{"formula": "(11-20)-oriented trigonal InAl3PAs3 surface", "sg": "P3m1, trigonal", "case": "6.1 Å slab", "xc": "r2SCAN+D3(BJ)", "E_vac − E_VBM [eV]": 5.66}
{"formula": "TiSn4S5Se5", "case": "neutral Se vacancy defect (site 1 of 5) in a sheet, 30-atom supercell", "xc": "r2SCAN+D3(BJ)-ATM", "E_vac − E_VBM [eV]": 5.73}
{"formula": "TiSiSb", "case": "(100) film, about 9 Å thick (on the ordered crystal's own axes), with Hf for the outermost Ti", "xc": "PBEsol", "density of states within about 0.2 eV of the Fermi energy [states/eV per atom]": 0.673}
{"formula": "monoclinic Ga6Te5Se", "sg": "Cm, monoclinic", "case": "nanosheet, 1 monolayer", "xc": "MACE-MPA-0+D3(BJ) (machine-learned potential)", "cleaving energy [J/m^2]": 0.35}
{"formula": "rhombohedral Fe2Ni5", "sg": "R-3m, rhombohedral", "xc": "PBEsol", "unit-cell edge length a [angstrom]": 2.459, "lattice parameter c [angstrom]": 42.42}
{"formula": "Hf2V3Rh", "sg": "R-3m", "case": "neutral V vacancy, 24-atom cell, from the pure elements", "xc": "HSE06", "remark": "doubtful: it includes the strain energy of another functional's geometry", "E_form [eV]": 3.26}
{"formula": "(11-20)-oriented hexagonal CsRbY2Se4 surface", "sg": "P-6m2, hexagonal", "case": "8.4 Å slab", "xc": "N12-SX", "E_vac − E_VBM [eV]": 4.69}
{"formula": "O1-nickel dioxide", "sg": "P-3m1, trigonal", "xc": "HSE06+D3(BJ)", "computed largest energy gap near the Fermi level [eV]": 2.441, "computed gap between the highest occupied and lowest unoccupied levels [eV]": 2.441}